First-principles data

formula	symmetry	theory	lowest E$_f$ (antisite pair) [eV]
monoclinic AuAgTe$_4$	No. 13	r²SCAN+rVV10	0.41
tetragonal SnZnAg$_2$S$_4$	No. 82	DFT-r2SCAN	0.56